Simulation summary

GaAs in F-43m, Au on Ga's site at the As core of the 30° Shockley partial, Burgers vector 1/6⟨112⟩, line along ⟨110⟩, glide plane (111), core structure: glide set, with its core atoms paired along the line, one defect per 16.0 Å of line / HSE06 on r2SCAN geometries (remark: the same calculation in r2SCAN missed its lab check in Si) / defect–dislocation binding energy for q = 0, positive for attraction 1.34 eV
cubic carborundum (SiC) in F-43m, Li_i at the Si core of the Lomer edge dislocation, Burgers vector 1/2⟨110⟩, line along ⟨110⟩, glide plane (001), core structure: 5/7 ring, one defect per 12.3 Å of line / HSE06 on r2SCAN geometries (remark: the same calculation in r2SCAN missed its lab check in Si; the crystal between the cell's cores is strongly sheared) / defect–dislocation binding energy for q = +1, positive for attraction 1.58 eV